First-principles data

Compound & Space group & System & Functional & Remark & Result \\
\hline
SrAuScSe3 & P21/m & - & DFT (r2SCAN) & has imaginary modes & lowest phonon frequency ω$_{min}$ (imaginary shown as negative) -15 1/cm \\
monoclinic lithium boron nitride & - & - & DFT (r2SCAN) & - & high-frequency dielectric constant 3.54; ε$_{ionic}$ 6.09; refractive index n 1.88; birefringence magnitude 0.149; reflectance R (hν < E$_{g}$) 0.094; electronic polarizability α$_{e}$ 6.09 Å³ per formula unit \\
Li$_{2}$ZnSnS$_{4}$ & Pc, #7 & n-type carriers & r2SCAN + SOC & - & thermopower at room temperature for a doping level of 1e+18 cm⁻³ -392 μV K⁻¹; thermopower at room temperature for a doping level of 1e+19 cm⁻³ -203 μV K⁻¹; thermopower at room temperature for a doping level of 1e+20 cm⁻³ -78 μV K⁻¹; thermopower at room temperature for a doping level of 1e+21 cm⁻³ -60 μV K⁻¹ \\
Au$_{2}$P$_{3}$ & C2/m, #12 & - & r2SCAN + SOC & The undoped crystal's own electrons and holes change the coefficient by 10 μV/K or more up to 10²⁰ per cm³ at 300 K, up to 10²⁰ at 600 K and up to 10²⁰ at 900 K, and the second set's often at heavier doping and lower temperature too. Those values hang on the overlap, and on giving electrons and holes the same relaxation time. r2SCAN can close a real gap. HSE06 gives these bands no gap & intrinsic S at room temperature 8 μV K⁻¹; intrinsic S at 600 K 12 μV K⁻¹; intrinsic S at 900 K 9 μV K⁻¹ \\
BaCu$_{2}$ZrSe$_{4}$ & I222, #23 & - & r2SCAN+rVV10 & has imaginary modes & lowest phonon frequency ω$_{min}$ (imaginary shown as negative) -24 1/cm; highest phonon frequency ω$_{max}$ 288 1/cm; highest long-wavelength LO phonon frequency ω$_{LO}$ 286 1/cm \\
Ba$_{2}$YS$_{3}$ & C2/m, #12 & at 600 K & r2SCAN+rVV10 & metallic, and in good metals electrons carry most of the heat; the lattice part leaves out scattering by electrons, so may be too high & lattice thermal conductivity along the a axis within a single 100 nm grain 2.1 W/mK; lattice thermal conductivity along the b axis within a single 100 nm grain 2.0 W/mK; lattice contribution to the thermal conductivity along c within one grain of size 100 nm 1.9 W/mK \\
La$_{2}$TeF$_{4}$ & R$\bar{3}$m, #166 & at 300 K & DFT (r2SCAN) & - & phonon frequency below which 50% of the heat is carried 60 1/cm; phonon frequency below which 90% of the heat is carried 139 1/cm \\
MgSnO$_{3}$ (magnesium metastannate) & I4/mcm, #140 & - & DFT (r2SCAN) & - & closest Sn–O contact distance 1.95 Å; closest Mg–O contact distance 2.32 Å \\
2H-copper scandium oxide & - & Cu 2p3/2 core level & hybrid DFT (HSE06) & - & binding energy relative to the valence band maximum 929.34 eV \\
Mg$_{3}$MoN$_{4}$ & Pmn2$_{1}$, #31 & at 600 K & DFT (r2SCAN) & - & median free path of the heat carriers 58 nm; median v$_{g}$ (heat carriers) 4.0 km/s; median τ of heat-carrying phonons 13 ps \\
Cu$_{2}$NiF$_{9}$ & C2, #5 & - & r2SCAN+U and PBEsol+U & - & vibrational frequency with the highest IR intensity 557 1/cm; absolute infrared intensity of the most intense band 1910 km/mol; total IR intensity 6556 km/mol; maximum polar-mode LO frequency ω$_{LO}$ 646 1/cm \\
LaBi$_{5}$O$_{9}$ & Cm, #8 & n-type carriers & HSE06 + SOC & - & maximum PF/τ at room temperature 6.0 ×10¹⁰ W/(m K² s); maximum PF/τ at 600 K 13 ×10¹⁰ W/(m K² s); maximum PF/τ at 900 K 21 ×10¹⁰ W/(m K² s) \\